First-principles data

DFT (PBEsol) predicts that ThTlAuSe$_3$ in Cmcm has an energy at which optical absorption first reaches 10 per micrometre of 2.085 eV, a power reflection coefficient at 589 nm of 39.71 %, an index of refraction n for 589 nm light of 4.347, an absorption index k at 589 nm of 0.503, an index of refraction n for 193 nm light of 1.823 and an absorption index k at 193 nm of 1.921.

HSE06 hybrid DFT predicts that the (001) rock salt YSb surface (15.3 Å film) (remark: doubtful: it includes the strain energy of another functional's geometry) has a γ$_{surf}$ of 0.58 J/m^2.

DFT (PBEsol) predicts that BaSrTi$_2$Sn$_4$O$_{12}$ in I4mm has a ρ of 6.307 g/cc, a mean NN distance of 2.088 Å, a lattice constant a of 5.630 Å, a lattice constant c of 16.41 Å, a mean separation ⟨d⟩ between barium and its 12 closest neighbors of 2.826 Å and a mean separation ⟨d⟩ between strontium and its 12 closest neighbors of 2.811 Å.

HSE06+D3 gives Ca$_6$S$_2$OCl$_6$ in P$\bar{3}$1m a conduction-band effective mass of 0.75 mₑ.

HSE06 hybrid DFT predicts that the (001) Ti$_2$TaNb$_3$ surface in P$\bar{1}$ (13.8 Å film) has a DOS within ~0.2 eV of E$_F$ of 1.089 states/eV per atom.

r2SCAN+D3(BJ)-ATM predicts that a hafnium-on-vanadium substitution ($\mathrm{Hf_{V}}$) in paramontroseite VO$_2$ in Pnma (1 in 8) (remark: doubtful: the cells may differ in a second way, such as a distortion that only some of them made, so their differences needn't come from the stated change) has a DOS within ~0.4 eV of E$_F$ of 0.379 states/eV per atom and a maximum spin magnetic moment on a single atom of 1.083 μ_B.

r2SCAN meta-GGA gives a sulfur-on-oxygen substitution (SO) (site 2 of 2) in K$_3$YB$_2$O$_6$ in Pnnm (1 in 24) a lattice constant a of 6.883 Å, a lattice constant b of 9.395 Å, a lattice constant c of 5.585 Å, a mean nearest-neighbor distance d$_{NN}$ of the dopant site of 1.849 Å and a ΔV/V (per-atom volumes) of 2.426 %.

GAM gives an arsenic-on-sulfur substitution (AsS) (next to 1 Nb and 2 Ta) in TaNb$_2$WS$_8$ in Pmm2 (1 in 16) a DOS within ~0.4 eV of E$_F$ of 0.558 states/eV per atom.

DFT (PBEsol) gives a copper-on-zinc substitution (CuZn) (site 2 of 2) in Zn$_2$SnGeP$_4$ in I$\bar{4}$ (6.25% Cu) a calculated widest DOS gap near the Fermi level E$_F$ of 0.929 eV and a calculated energy gap between occupied and unoccupied states of 0.000 eV.

MACE-MPA-0+D3(BJ) (machine-learned potential) predicts that CaMgP$_2$Se$_6$ in R3 has a volume of 24.6 Å³ per atom.

RPA@r2SCAN gives Ta$_3$Ni in Pm$\bar{3}$n a heat of formation of -0.03 eV atom⁻¹.

DFT (PBEsol) gives EuAg$_4$In$_8$ in C2/m a DOS within ~0.4 eV of E$_F$ of 0.574 states/eV per atom, a spin polarization ratio near the Fermi energy of 40.85 % and a maximum spin magnetic moment on a single atom of 6.886 μ_B.

DFT (PBEsol) predicts that the (10-10) surface of Sr2Ni4GeSi in P-3m1 (7.0 Å film) has a DOS within ~0.2 eV of E$_F$ of 0.719 states/eV per atom.

WC gives CrTaC$_2$ in R$\bar{3}$m a DOS within ~0.4 eV of E$_F$ of 0.572 states/eV per atom, a spin polarization ratio near the Fermi energy of 35.47 % and a maximum spin magnetic moment on a single atom of 1.621 μ_B.

DFT-LDA predicts that the (1 1 0) surface plane of tetragonal RbK₂H₂F in I4/mmm (t_film = 5.6 Å) (remark: doubtful: it includes the strain energy of another functional's geometry) has a γ$_{surf}$ of 0.24 J/m^2.

B1WC gives Zn$_5$SeTe$_4$ in I$\bar{4}$ a calculated band gap of 2.06 eV.

TASK gives the (11$\bar{2}$0) ScIn$_2$N$_3$ surface in P3m1 (3.5 Å film) a calculated band gap of 2.39 eV.

HSE06 hybrid DFT predicts that a (110)-oriented film of Nb$_2$IrPd (about 8 Å thick, with Ti for the outermost Nb) has a DOS within ~0.2 eV of E$_F$ of 0.598 states/eV per atom.

HSE06 hybrid DFT predicts that the (100) Cs$_3$H$_2$F surface in I4/mmm (4.3 Å film) has a calculated E$_g$^dir of 3.278 eV.

DFT (PBEsol) predicts that a neutral O vacancy in LaYCu2O2Te2 in P4mm (32-atom cell) has a calculated widest DOS gap near the Fermi level E$_F$ of 0.506 eV and a calculated energy gap between occupied and unoccupied states of 0.506 eV.

HSEsol predicts that a lead-on-germanium substitution (PbGe) (8-fold site) in Ca$_5$Ge$_3$ in I4/mcm (1 in 12) has a DOS within ~0.4 eV of E$_F$ of 0.377 states/eV per atom.

r2SCAN+D4 predicts that the (11$\bar{2}$0) Mg$_2$BiN surface in R$\bar{3}$m (9.9 Å film) (remark: doubtful: it includes the strain energy of another functional's geometry) has a γ$_{surf}$ of 1.20 J/m^2.

r2SCAN meta-GGA gives In$_2$Al$_5$GaP$_6$Sb$_2$ in Cm a conduction-band effective mass of 0.21 mₑ.

r2SCAN meta-GGA predicts that neutral oxygen at an interstitial site ($\mathrm{O_{i}}$) in In$_3$N$_2$P in Cc (36-atom cell) has a max. displacement of host atoms of 0.395 Å.